Calculated properties

Formula & Space group & Case & Theory & Result \\
\hline
C$_{2}$Si$_{3}$ & Cm, monoclinic & -2.4% [100] uniaxial strain & MACE-MPA-0 (machine-learned potential) & strain energy 4.530 meV atom⁻¹; uniaxial tensile stress (negative in compression) -5.148 GPa \\
Fe5PtNi4 & P4/mmm & +1.8% shear strain between [100] and [001] & PET-OMat-S (machine-learned potential) & strain energy 2.145 meV atom⁻¹; τ 2.471 GPa \\
Sb$_{2}$Se$_{3}$ (antimony triselenide) & Pnma, orthorhombic & +0.75% equibiaxial strain in (100) & PBE+D3(BJ) & strain energy 0.717 meV atom⁻¹; average of the two in-plane principal stresses (tension taken as positive) 0.603 GPa \\
zincblende cadmium telluride & - & -0.5% [111] uniaxial strain & WC & strain energy 0.149 meV atom⁻¹; uniaxial tensile stress (negative in compression) -0.244 GPa \\
tetragonal perovskite strontium stannate & - & -1.5% equibiaxial strain in (100) & GGA-PBEsol & strain energy 5.934 meV atom⁻¹; average of the two in-plane principal stresses (tension taken as positive) -4.662 GPa \\
AgCuPdSn & Pm & +2.4% biaxial strain in the (100) plane, other dimensions held & SevenNet-0 (machine-learned potential) & strain energy 12.31 meV atom⁻¹; average of the two in-plane principal stresses (tension taken as positive) 4.551 GPa \\
2H delafossite copper indium oxide & - & +2.4% equibiaxial strain in (0001) & r2SCAN+D3(BJ) & strain energy 9.535 meV atom⁻¹; average of the two in-plane principal stresses (tension taken as positive) 4.551 GPa \\
TiTaMo$_{2}$ & Imm2, orthorhombic & +3% equibiaxial strain in (100) & SevenNet-0 (machine-learned potential) & strain energy 16.00 meV atom⁻¹; average of the two in-plane principal stresses (tension taken as positive) 5.140 GPa \\
Sn2ZrTiO6 & Amm2 & +1.5% biaxial strain in the (001) plane, other dimensions held & SevenNet-0 (machine-learned potential) & strain energy 4.745 meV atom⁻¹; average of the two in-plane principal stresses (tension taken as positive) 3.425 GPa \\
vacancy-ordered double perovskite cesium hexaiodostannate & - & -0.75% equibiaxial strain in (001) & GGA-PBEsol & strain energy 0.113 meV atom⁻¹; average of the two in-plane principal stresses (tension taken as positive) -0.087 GPa \\
ordered Si$_{0.5}$Sn$_{0.5}$ & C2/c, monoclinic & -0.5% equibiaxial strain in (001) & GGA-PBE & strain energy 0.429 meV atom⁻¹; average of the two in-plane principal stresses (tension taken as positive) -0.501 GPa \\
C (carbon) & - & ultrathin sheet, +1.5% in-plane biaxial strain & GGA-PBEsol & strain energy 14.78 meV atom⁻¹; mean in-plane 2D stress (positive = tensile) 5.894 N/m \\
Zr$_{2}$Fe$_{2}$AsI & R3m, rhombohedral & [1$\bar{1}$00], [0001] shear strain component = +3.6% & GGA-PBE & strain energy 5.769 meV atom⁻¹; τ 2.881 GPa \\
HfZrO4 & P-4m2 & +0.8% biaxial strain in the (001) plane & DFT-LDA & strain energy 2.638 meV atom⁻¹; average of the two in-plane principal stresses (tension taken as positive) 4.857 GPa \\
Ga$_{2}$AlPAs$_{2}$ & C2, monoclinic & +1.5% equibiaxial strain in (001) & GFN1-xTB (tight binding) & strain energy 2.749 meV atom⁻¹; average of the two in-plane principal stresses (tension taken as positive) 1.240 GPa \\
CoPd & R-3m & +1.5% uniaxial strain along [0001] & PET-OMat-S (machine-learned potential) & strain energy 2.432 meV atom⁻¹; uniaxial tensile stress (negative in compression) 3.842 GPa \\